Computed values

Crystal & Space group & System & Theory & Remark & Result \\
\hline
first intermediate for Si-O bond breaking with aqueous H$_2$F$_3$⁻ as the etching species (SiO$_2$ represented by the Si(OH)F$_2$-OSi(OH)$_3$ cluster) & - & 3 further explicit waters, etchant at 1 mol/L, associative path; at this point: adduct & ωB97M-V/SMD//B3LYP-D4 & - & Wiberg bond index (WBI) for the Si-O bond to the departing group 0.68; intrinsic atomic orbital partial charge on the central silicon atom 2.01 e; IAO charge on the leaving O -1.03 e \\
an O vacancy near the interface of amorphous SiO2 on amorphous InGaZnO4 (model 2) & - & 3.2 Å into the amorphous InGaZnO4 from interface 1 & TASK & one site in one model; one charge is only metastable; the glass itself may hold the carrier; the defect moves or rebonds away from this site; a lower state of another sort isn't counted; an unsure charge correction; a lower structure may be missing; the same calculation in HSE06 missed its lab check & defect level (+2/+1) above E$_V$ of a-InGaZnO$_4$ 3.06 eV \\
4H-SiC & - & defect pair of a vacancy on the Si sublattice and a Ti substitutional on Si (V$_{\mathrm{Si}}$–Ti$_{\mathrm{Si}}$), first defect on the hexagonal (h) and second on the cubic (k) Si site, net magnetic moment 3 μB when the charge is -1 and 2 μB when it is -2 & HISS & the same atoms are lower as another defect; the spin is unsure; such values missed their lab check & vertical transition energy for radiative electron capture, initial charge state -1 0.76 eV; vertical photoionization energy for electron emission from charge state -2 1.60 eV; photon energy of vertical emission on hole capture at charge -2, if radiative 2.08 eV; vertical valence-band-to-defect transition energy, initial charge -1 2.92 eV \\
NH$_2$/NH-terminated β-Si$_3$N$_4$(0001) (6.0 and 6.0 nm⁻², respectively) & - & etch step (*N)2TiF2 + HF(g) + H2O(g) → (*N)TiF3 + *NH + H2O(g) (HF breaking the Ti-N back bond, with H2O as the proton's relay; once the site has reacted with 1 HF; Ti in place of the reacting Si atom; the site also has a dative bond to *NH2), 1.50 nm² supercell & rev-vdW-DF2//r2SCAN+rVV10 & not checked against measurements; a better way to the gas may need less & ΔE$_{des}$ of the gaseous product 0.49 eV \\
clean AlAs(110) & - & reaction Zn(C2H5)2(g) → ZnC2H5* + C2H5* (dissociative adsorption; ZnC2H5 goes to the As atom and C2H5 to the Al atom) at two bonded surface atoms (bare Al and bare As), 1.36 nm² cell & RPBE//r2SCAN+rVV10 & not checked against measurements & reactant E$_{ad}$ (negative for exothermic adsorption) 0.28 eV; reaction energy relative to the separated reactants -0.66 eV \\
alpha-quartz SiO$_2$(0001) carrying 9.7 geminal silanols per square nanometre & - & band of the O-H stretch of hydrogen-bonded OH bonded to Si (the lower in wavenumber of 2 such; 4 modes per cell) at the reacting site before the step O-H* + HfCl4 → O-HfCl3* + HCl, 1.4 nm² surface cell & r2SCAN+rVV10 & such values missed their lab check in r2SCAN+rVV10; rough for a hydrogen-bonded group & anharmonic wavenumber estimated from a Morse potential 3171 1/cm \\
amorphous gallium zinc oxide with an atomic Ga:Zn ratio of 1:1 & - & O atom (bonded to 3 Ga; 3.00 Å from the defect) at an O vacancy (charge 0; the missing O was bonded to 2 Ga and 1 Zn; nearest metals Ga at 1.5 Å, Ga at 1.6 Å, Zn at 2.3 Å, Zn at 3.3 Å and Ga at 3.6 Å) & DFT (r2SCAN) & not checked against measurements; a learned potential made the glass; with the core hole its sign may differ & initial-state O 1s core-level binding energy shift relative to the O average in the defect-free film 0.34 eV; O 1s BE shift (initial state only, same atom, defective minus pristine) -0.29 eV \\
sphalerite-type AlN with Ca and Ge occupying 25% and 25% of the cation sublattice, respectively & - & zero pressure, one Al$_{24}$Ca$_{12}$Ge$_{12}$N$_{48}$ SQS & DFT (LDA) & the same calculation in HSE06 missed its lab check & calculated VBM–CBM gap (counting any defect levels) 1.27 eV \\
wurtzite AlN & - & Ir substitutional on Al (Ir$_{\mathrm{Al}}$), total magnetization (μB): 3 for q = -1, 2 for q = -2 & DFT (r2SCAN) & this method missed its lab check & (1-/2-) defect level above the top of the valence band 3.68 eV; (1-/2-) defect level below the bottom of the conduction band 1.23 eV \\
gaseous GeCl3(OSiH3) & - & name: trichloro(siloxy)germane & binary-encounter-Bethe (BEB) theory on Hartree-Fock orbitals with an ωB97M-V threshold & this method missed its lab check & maximum total ionisation cross section by electron impact 16.2 Å² \\
gaseous CHI2 & - & name: diiodomethyl radical & binary-encounter-Bethe (BEB) theory on G0W0 levels//ωB97X-D3(BJ) & not checked against measurements & total electron impact ionisation cross-section at 70 eV 13.3 Å²; total electron impact ionisation cross-section at 100 eV 12.2 Å²; total electron impact ionisation cross-section at 200 eV 8.90 Å²; total electron impact ionisation cross-section at 500 eV 4.90 Å²; total electron impact ionisation cross-section at 1000 eV 2.89 Å² \\
indium gallium zinc oxide InGaZnO$_4$ & P2/m & defect pair of a Zn-on-Ga antisite defect and a Hf substitutional on In (Zn$_{\mathrm{Ga}}$–Hf$_{\mathrm{In}}$), Ga and Zn ordered in rows, charge +1, spin 1/2, on the In site with 6 O at a mean 2.19 Å, about Cs symmetry, nucleus: In with 6 O at 2.15 to 2.25 Å, 3.14 Å from the atom with the most spin & hybrid DFT (HSE06) & - & e²Qq/h of ¹¹⁵In 188 MHz; quadrupolar asymmetry parameter η$_Q$ 0.49; spin density integrated over the atom's Voronoi cell -0.002 electrons; site-projected net spin of s character (PAW sphere) -0.001 electrons; local p-channel spin population (PAW-sphere projection) -0.001 electrons \\
addition channel of the gas-phase WO$_2$Cl$_2$ + HBr reaction leading to WO(OH)BrCl$_2$ & - & - & CCSD(T)//ωB97X-D3(BJ) & not checked against measurements & ΔH$_{rxn}$ at 298 K -23.9 kJ/mol \\
unmodified rhodium (111) & - & ordered monolayer of the phosphonic acid C12H27O3P (R-PO(OH)2 → RPO3H* + ½ H2, R = dodecyl), grafting density 4.6 molecules/nm², 2 per simulation cell & BEEF-vdW on rev-vdW-DF2 geometries & this kind of calculation missed its lab check; such changes were mostly too negative & work function difference (coated minus uncoated) -1.32 eV \\
amorphous gallium zinc oxide with an atomic Ga:Zn ratio of 2:1 & - & metal with a share of the trapped electrons at interstitial H (charge -1; with two electrons trapped on metals) & HSE06 on r2SCAN geometries & such values missed their lab check; a learned potential made the glass; some sites may ionize in a larger cell; some sites aren't minima in HSE06; most sites include a lasting rearrangement of the glass & mean absolute ⁶⁷Zn quadrupolar coupling constant C_Q over 21 sites where that atom is Zn 24.6 MHz; unsigned ⁶⁷Zn QCC (C_Q), min. over 21 Zn sites 12.0 MHz; highest absolute value of C_Q(⁶⁷Zn) across 21 Zn-occupied sites 45.4 MHz; 1σ variation over 21 Zn sites in the unsigned ⁶⁷Zn NMR quadrupolar coupling C_Q 10.2 MHz; mean magnitude of the nuclear quadrupole coupling constant C_Q of ⁶⁷Zn over the 3 sites bonded to 2 O 38.8 MHz; mean magnitude of the nuclear quadrupole coupling constant C_Q of ⁶⁷Zn over the 18 sites bonded to 3 O 22.2 MHz \\
Al(dmap)(CH3)2 adsorbed on Al-terminated θ-CuAl2(001) precovered with 3.3 dmap per nm² & - & 1.83 nm² cell, dmap: 1-dimethylamino-2-propoxide & r2SCAN+rVV10//rev-vdW-DF2 & the same calculation in rev-vdW-DF2 missed its lab check on clean surfaces; it binds differently on the clean surface & E$_{ads}$ − E$_{ads}$(clean surface), positive if weaker 1.16 eV \\
Cu(100) (clean surface) & - & C atom (in C2H6N; bonded to 3 H and N; one of 2 alike) of the adsorbed product of the step Ti(NMe2)4 → Ti(NMe2)3* + NMe2*, surface coverage 0.99 nm⁻² & r2SCAN+rVV10 & the product may have lower forms & length of the C–H bond 1.10 Å; length of the C–N bond 1.46 Å; height above the topmost non-hydrogen atom of the adsorbate-free surface 2.6 Å \\
amorphous gallium zinc oxide with an atomic Ga:Zn ratio of 1:5 & - & O atom (bonded to 4 Zn; 3.25 Å from the defect) at an O vacancy (charge 0; the missing O was bonded to 4 Zn; nearest metals Zn at 1.6 Å, Zn at 1.7 Å, Zn at 1.7 Å, Zn at 2.0 Å and Zn at 3.1 Å) & DFT (r2SCAN) & such values missed their lab check; a learned potential made the glass & ¹⁷O QCC (C_Q) 2.64 MHz; η$_Q$ 0.73 \\
antipolar Pbca-ZrO$_2$ with 3.12% of the host cations replaced by zinc and 1.56% of the oxygen sites left vacant to compensate & - & ε$_{xx}$ = ε$_{yy}$ = +2% referred to the polar phase's (111) plane, this phase's own lowest-energy orientation, one SQS realization, Zr$_{31}$ZnO$_{63}$ & r2SCAN+rVV10 & not checked against measurements & pseudocubic short-axis length 5.087 Å; pseudocubic lattice parameter b$_{pc}$, with a$_{pc}$ ≤ b$_{pc}$ ≤ c$_{pc}$ 5.128 Å; max(a$_{pc}$, b$_{pc}$, c$_{pc}$) 5.308 Å \\
TiSi$_2$(C54)(001), rearranged from the bare surface, at 23.0 adsorbed F per nm² & - & removal of one surface atom as Ti(g), 1.57 nm² supercell & rev-vdW-DF2//r2SCAN+rVV10 & not checked against measurements; a rebuilt layer, which a real surface needn't reach; an upper bound; r2SCAN+rVV10's magnetism here may be an artefact & ΔE$_{rem}$ (minimum over sites found, any ligands supplied by the surface) 7.10 eV \\
gaseous Mn(Me-amd) & - & name: (N,N'-dimethylacetamidinato)manganese & ωB97M-V//ωB97X-D3(BJ) & not checked against measurements & adiabatic electron affinity 0.44 eV \\
surface reaction Al(CH$_3$CH(CH$_2$)CH$_3$)2(acac)(ads) → Al(CH$_3$CH(CH$_2$)CH$_3$)2(ads) + acac(ads) on Al/Ru-terminated RuAl(110) & - & acac: acetylacetonate & RPBE//rev-vdW-DF2 & this method puts whole depositions too far uphill & ΔE of reaction with adsorbates at infinite separation 0.09 eV \\
Ga$_2$O$_3$ in the amorphous state & - & O atom (bonded to 3 Ga; 3.61 Å from the defect) at an O vacancy with one H 2.5 Å away (charge -1; as H on metal; the missing O was bonded to 3 Ga; the metals nearest to the vacant site are Ga at 1.1 Å, Ga at 1.6 Å, Ga at 2.5 Å, Ga at 3.1 Å and Ga at 3.4 Å) & HSE06 on r2SCAN geometries & such values missed their lab check; a learned potential made the glass; metals trap two of the electrons & ¹⁷O QCC (C_Q) 5.22 MHz \\
interstitial Ni atom in hydrogenated amorphous carbon (a-C:H) containing 36 at.% H & - & q = +2, ensemble mean over amorphous models, lowest-energy site in each & DFT (r2SCAN) & this method missed its lab check; the glass is a bond-switching model; charge or spin leaves the guest in some cells; an electronic state is unsure & minimum interatomic distance to Ni 1.93 Å \\